When the reaction (O)2Zr(C5H5)(NMe2)* + H2O → (O)2Zr(C5H5)(OH)* + HNMe2 (co-reactant's ligand exchange; following O-H* + ZrCp(NMe2)3 → O-Zr(C5H5)(NMe2)2* + HNMe2 and then O-H* + O-Zr(C5H5)(NMe2)2* → (O)2Zr(C5H5)(NMe2)* + HNMe2; the grafted Zr is bonded to two O of the surface) on amorphous SiO2 with 4.1 OH per nm² (1.45 nm² cell) is calculated with transition-state theory on RPBE//r²SCAN+rVV10 (remark: r2SCAN+rVV10 missed its lab check on barriers; a higher saddle may lie on the way; one patch of a glass that a learned potential made; the reference surface relaxed to a lower form), the log10 of the rate of crossing the barrier in s⁻¹ (from the gas at 1 Torr, per free site, 100 °C) is -3.4, the log10 of the rate of crossing the barrier in s⁻¹ (from the gas at 1 Torr, per free site, 200 °C) is -2.3, the log10 of the rate of crossing the barrier in s⁻¹ (from the gas at 1 Torr, per free site, 300 °C) is -1.6, the log10 of the rate of crossing the barrier in s⁻¹ (from the gas at 1 Torr, per free site, 400 °C) is -1.0, the log10 of the rate constant of crossing the barrier in s⁻¹ (from the adsorbed state, 100 °C) is 1.9 and the log10 of the rate constant of crossing the barrier in s⁻¹ (from the adsorbed state, 200 °C) is 3.8.